DFT results

PET-OMat-S (machine-learned potential) gives Ga<sub>2</sub>AsBi in I-42d a ΔE<sub>f</sub> of -0.12 eV per atom.
LAK gives ordered Ga<sub>0.25</sub>Al<sub>0.75</sub>N in P-43m (+1.5% biaxial strain in the (001) plane, other dimensions held) a strain energy per atom of 6.543 meV atom⁻¹ and an average of the two in-plane principal stresses (tension taken as positive) of 6.558 GPa.